VCoNi (Imm2) was studied in MACE-MPA-0 (machine-learned potential) (remark: doubtful: the cell and its end members may not have kept one structure), where its ΔE_mix vs. Immm VNi2 and Immm VCo2 equals 26.11 meV per atom.